Calculated properties

a-Si₃N₄ surface bearing 4.3 NH₂ groups and 4.3 NH groups per nm², tetrakis(dimethylamido)hafnium adsorbed on a full inhibitor layer of dichlorodimethylsilane (bound by SiMe2Cl2 + H* → SiC2H6Cl* + HCl; 2.6 per nm²), 1.16 nm² periodic slab model; transition-state theory on HSE06-D3(BJ)//r²SCAN+rVV10 (remark: not checked against measurements; one patch of a glass that a learned potential made; the slab has a lower form; with estimated vibrations); Arrhenius parameter Ea of molecular desorption at 250 °C 0.71 eV; log10(k_des/s⁻¹) for molecular desorption at 150 °C 10.6; log10(k_des/s⁻¹) for molecular desorption at 250 °C 12.3
amorphous SiO₂ with 4.1 OH/nm², tetrakis(ethylmethylamido)hafnium adsorbed on a full inhibitor layer of butylphosphonic acid (bound by BuPO3H2 + OH* → PC4H10O3* + H2O; 3.4 per nm²), 1.45 nm² periodic slab model; transition-state theory on ωB97M-V//r²SCAN+rVV10 (remark: not checked against measurements; one patch of a glass that a learned potential made; the slab has a lower form; with estimated vibrations); Arrhenius parameter Ea of molecular desorption at 250 °C 1.00 eV; log10(k_des/s⁻¹) for molecular desorption at 150 °C 8.5; log10(k_des/s⁻¹) for molecular desorption at 250 °C 10.8; log10(k_des/s⁻¹) for molecular desorption at 350 °C 12.3
pristine Ru(0001), RuO4 adsorbed on a full inhibitor layer of acetic acid (bound by AcOH → C2H3O2* + ½ H2; 7.6 per nm²), 1.57 nm² periodic slab model; transition-state theory on rev-vdW-DF2//r²SCAN+rVV10 (remark: not checked against measurements; each molecule is taken to wait as the bound ion; the adsorbed precursor is ionized, so this holds only at about one per cell; with estimated vibrations); Arrhenius parameter Ea of molecular desorption at 250 °C 0.93 eV; log10(k_des/s⁻¹) for molecular desorption at 150 °C 4.3; log10(k_des/s⁻¹) for molecular desorption at 250 °C 6.5; log10(k_des/s⁻¹) for molecular desorption at 350 °C 7.9
pristine W(110), tetrakis(dimethylamido)hafnium adsorbed on a full inhibitor layer of 1,3-dimethylimidazol-2-ylidene (bound by IMe → C5H7N2* + ½ H2; 3.4 per nm²), 1.48 nm² periodic slab model; transition-state theory on optB88-vdW//r²SCAN+rVV10 (remark: not checked against measurements; with estimated vibrations); Arrhenius parameter Ea of molecular desorption at 250 °C 0.77 eV; log10(k_des/s⁻¹) for molecular desorption at 150 °C 9.9; log10(k_des/s⁻¹) for molecular desorption at 250 °C 11.7; log10(k_des/s⁻¹) for molecular desorption at 350 °C 12.9
amorphous Al₂O₃ with 7.2 OH/nm², MoOF4 adsorbed on a full inhibitor layer of acetylacetone (enol) (bound by Hacac + OH* → C5H7O2* + H2O; 3.6 per nm²), less one molecule per cell,, 1.11 nm² periodic slab model; transition-state theory on rev-vdW-DF2//r²SCAN+rVV10 (remark: not checked against measurements; one patch of a glass that a learned potential made; the slab has a lower form; with estimated vibrations); Arrhenius parameter Ea of molecular desorption at 400 °C 0.90 eV; log10(k_des/s⁻¹) for molecular desorption at 250 °C 9.3; log10(k_des/s⁻¹) for molecular desorption at 400 °C 11.3; log10(k_des/s⁻¹) for molecular desorption at 550 °C 12.5
amorphous HfO₂ with 6.7 OH/nm², (cyclopentadienyl)tris(dimethylamido)hafnium adsorbed on a full inhibitor layer of trichloro(propyl)silane (bound by Si(nPr)Cl3 + H* → SiC3H7Cl2* + HCl; 2.5 per nm²), less one molecule per cell,, 1.19 nm² periodic slab model; transition-state theory on rev-vdW-DF2//r²SCAN+rVV10 (remark: not checked against measurements; one patch of a glass that a learned potential made; with estimated vibrations); Arrhenius parameter Ea of molecular desorption at 250 °C 0.86 eV; log10(k_des/s⁻¹) for molecular desorption at 150 °C 8.9; log10(k_des/s⁻¹) for molecular desorption at 250 °C 10.9; log10(k_des/s⁻¹) for molecular desorption at 350 °C 12.2
pristine Mo(110), trimethylgallium adsorbed on a full inhibitor layer of aniline (bound by aniline → C6H6N* + ½ H2; 2.6 per nm²), 1.54 nm² periodic slab model; transition-state theory on rev-vdW-DF2//r²SCAN+rVV10 (remark: not checked against measurements; with estimated vibrations); Arrhenius parameter Ea of molecular desorption at 250 °C 0.48 eV; log10(k_des/s⁻¹) for molecular desorption at 150 °C 10.3; log10(k_des/s⁻¹) for molecular desorption at 250 °C 11.4; log10(k_des/s⁻¹) for molecular desorption at 350 °C 12.2
bare TiN(100), bis(ethylcyclopentadienyl)ruthenium adsorbed on a full inhibitor layer of 1,2,4-triazole (bound by triazole → C2H2N3* + ½ H2; 5.6 per nm²), 1.78 nm² cell; transition-state theory on optB88-vdW//r²SCAN+rVV10 (remark: not checked against measurements; with estimated vibrations); Arrhenius parameter Ea of molecular desorption at 250 °C 1.08 eV; log10(k_des/s⁻¹) for molecular desorption at 150 °C 5.3; log10(k_des/s⁻¹) for molecular desorption at 250 °C 7.8; log10(k_des/s⁻¹) for molecular desorption at 350 °C 9.5
pristine Cu(111), MoO2Cl2 adsorbed, 0.88 nm² periodic slab model; transition-state theory on optB88-vdW//r²SCAN+rVV10 (remark: not checked against measurements); Arrhenius parameter Ea of molecular desorption at 250 °C 0.83 eV; log10(k_des/s⁻¹) for molecular desorption at 150 °C 6.8; log10(k_des/s⁻¹) for molecular desorption at 250 °C 8.7; log10(k_des/s⁻¹) for molecular desorption at 350 °C 10.0; log10(k_des/s⁻¹) for molecular desorption at 450 °C 10.8